First-principles data

DFT-PBEsol gives BaCdMoWO8 [No. 82] an electron effective mass of 0.89 m_e.
DFT (r2SCAN) predicts that K2ZrO3 [No. 62] has an electron effective mass of 0.54 m_e.
LDA+U gives ordered Sr0.5Ca0.5SnO3 [No. 123] an electron effective mass of 0.23 m_e.
DFT-PBEsol gives YGa2N3 [Immm] an electron effective mass of 0.10 m_e.
DFT-PBE gives K2Au2I3F3 [No. 42] (remark: doubtful) an electron effective mass of 0.94 m_e.
optB88-vdW predicts that SrPbF4 [No. 129] (cell parameters taken from BaPbF4) has an electron effective mass of 0.66 m_e.
revPBE predicts that wurtzite MgTe [P63mc] has an electron effective mass of 0.18 m_e.
DFT (r2SCAN) gives Lu2Ge2O5 [No. 164] an electron effective mass of 0.40 m_e.
DFT-PBE predicts that wolframite-type ScTaO4 [No. 13] (uniaxial [001] strain of -1.5%) (remark: doubtful) has an electron effective mass of 1.70 m_e.
DFT-PBEsol predicts that matlockite-type BaFCl (under an applied pressure of 3 GPa) has an electron effective mass of 0.52 m_e.
DFT-PBEsol predicts that ordered In0.25Al0.75P0.5As0.5 [No. 25] (ε_biax = +3% in the (010) plane) has an electron effective mass of 0.31 m_e.
GLLB-SC predicts that B12PbSn [P4/mmm] (at 12 GPa) (remark: doubtful) has an electron effective mass of 0.27 m_e.
PBE+D4 gives Al3PAs2 [No. 44] (remark: doubtful) an electron effective mass of 0.32 m_e.
DFT-PBEsol predicts that LiScF4 [No. 166] (remark: doubtful) has an electron effective mass of 7.74 m_e.
DFT-PBE predicts that KHgBr3 [No. 167] has an electron effective mass of 0.37 m_e.
DFT-PBE predicts that Ge2COS [No. 9] (ε_biax = +0.75% in the (001) plane) has an electron effective mass of 0.37 m_e.